According to r2SCAN meta-GGA, Al4 Cu1 Pt3 Y2 [No. 115] has a ρλ figure of merit along the worst transport axis of 25.6 ×10⁻¹⁶ Ω m².
According to r2SCAN meta-GGA, La3AgAl3Si2 [P-62m] has a ρλ figure of merit along the worst transport axis of 40.0 ×10⁻¹⁶ Ω m².
At the r2SCAN meta-GGA level, Hf2 Sc1 [No. 15] shows a ρλ figure of merit along the worst transport axis of 20.2 ×10⁻¹⁶ Ω m².
At the r2SCAN meta-GGA level, Al1 Hf2 In1 [No. 123] shows a ρλ figure of merit along the worst transport axis of 13.4 ×10⁻¹⁶ Ω m².